Calculated properties

* ZnAl2Rh2O7 (R3m): r2SCAN ΔHf -2.01 eV per atom
* orthorhombic CsMgPt5Bi2 (Amm2, orthorhombic): r2SCAN+rVV10 ΔHf -0.45 eV per atom